Simulation summary

r²SCAN+rVV10 run on KBiCuBr5 (space group C2/c, no. 15) finished: number of electrons in occupied 3p states per K atom = 6.0, centre of gravity of the occupied K 3p states with respect to the top of the valence band = -13.57 eV, number of electrons in occupied 6s states per Bi atom = 2.0, centre of gravity of the occupied Bi 6s states with respect to the top of the valence band = -10.79 eV, number of electrons in occupied 6p states per Bi atom = 2.0, number of electrons in occupied 3d states per Cu atom = 9.8
r2SCAN meta-GGA run on CeMg2TiN4 (space group Pmn2_1, no. 31) finished: number of electrons in occupied 5d states per Ce atom = 1.9, centre of gravity of the occupied Ce 5d states with respect to the top of the valence band = -2.65 eV, number of electrons in occupied 4f states per Ce atom = 0.9, centre of gravity of the occupied Ce 4f states with respect to the top of the valence band = -1.22 eV, number of electrons in occupied 3d states per Ti atom = 2.3, centre of gravity of the occupied Ti 3d states with respect to the top of the valence band = -2.28 eV
r2SCAN meta-GGA run on RbBi2F8 (space group C2/m, no. 12) finished: number of electrons in occupied 4p states per Rb atom = 6.0, normalized first moment of the occupied Rb 4p projected density of states about EF = -7.59 eV, number of electrons in occupied 6s states per Bi atom = 1.7, normalized first moment of the occupied Bi 6s projected density of states about EF = -7.51 eV, number of electrons in occupied 6p states per Bi atom = 0.9, normalized first moment of the occupied Bi 6p projected density of states about EF = -4.48 eV
r2SCAN meta-GGA run on Cs3AgHg2F9 (space group P-3m1, no. 164) finished: number of electrons in occupied 2p states per F atom = 5.7, normalized first moment of the occupied F 2p projected density of states about EF = -3.33 eV
r²SCAN+U run on Bi2MnF12 (space group P1, no. 1) finished: number of electrons in occupied 6s states per Bi atom = 1.4, centre of gravity of the occupied Bi 6s states with respect to the top of the valence band = -7.46 eV, number of electrons in occupied 6p states per Bi atom = 0.9, centre of gravity of the occupied Bi 6p states with respect to the top of the valence band = -3.73 eV, number of electrons in occupied 3d states per Mn atom = 4.6, centre of gravity of the occupied Mn 3d states with respect to the top of the valence band = -3.69 eV
r2SCAN meta-GGA run on RuPdZnGa (space group Pmmm, no. 47) finished: number of electrons in occupied 4s states per Ga atom = 1.1, normalized first moment of the occupied Ga 4s projected density of states about EF = -7.26 eV, number of electrons in occupied 4p states per Ga atom = 2.3, normalized first moment of the occupied Ga 4p projected density of states about EF = -3.94 eV
r²SCAN+rVV10 run on Fr2EuAgBr6 (space group Fm-3m, no. 225) finished: number of electrons in occupied 4d states per Ag atom = 9.8, normalized first moment of the occupied Ag 4d projected density of states about EF = -2.53 eV, number of electrons in occupied 5d states per Eu atom = 1.7, number of electrons in occupied 4f states per Eu atom = 6.5, normalized first moment of the occupied Eu 4f projected density of states about EF = -0.87 eV, number of electrons in occupied 4p states per Br atom = 5.5
r2SCAN meta-GGA run on NbMo2Si6 (space group C222, no. 21) finished: number of electrons in occupied 4d states per Nb atom = 4.8, normalized first moment of the occupied Nb 4d projected density of states about EF = -3.09 eV, number of electrons in occupied 4d states per Mo atom = 5.7, normalized first moment of the occupied Mo 4d projected density of states about EF = -3.16 eV, number of electrons in occupied 3p states per Si atom = 2.6, normalized first moment of the occupied Si 3p projected density of states about EF = -4.83 eV
r2SCAN meta-GGA run on LaNiAl11 (space group C2/m, no. 12) finished: number of electrons in occupied 3p states per Al atom = 2.1, normalized first moment of the occupied Al 3p projected density of states about EF = -4.24 eV
r2SCAN meta-GGA run on Ba2Pd6CuSb (space group C2/m, no. 12) finished: number of electrons in occupied 5p states per Ba atom = 6.0, normalized first moment of the occupied Ba 5p projected density of states about EF = -13.37 eV, number of electrons in occupied 4d states per Pd atom = 9.5, normalized first moment of the occupied Pd 4d projected density of states about EF = -2.58 eV, number of electrons in occupied 3d states per Cu atom = 9.8, normalized first moment of the occupied Cu 3d projected density of states about EF = -2.31 eV
r²SCAN+rVV10 run on CoHfTe2 (space group Cmce, no. 64) finished: number of electrons in occupied 5p states per Te atom = 4.3, normalized first moment of the occupied Te 5p projected density of states about EF = -3.50 eV
r2SCAN meta-GGA run on AcRh2Si (space group Cmcm) finished: number of electrons in occupied 6d states per Ac atom = 2.1, normalized first moment of the occupied Ac 6d projected density of states about EF = -2.81 eV, number of electrons in occupied 5f states per Ac atom = 0.5, normalized first moment of the occupied Ac 5f projected density of states about EF = -2.50 eV, number of electrons in occupied 4d states per Rh atom = 8.4, normalized first moment of the occupied Rh 4d projected density of states about EF = -2.64 eV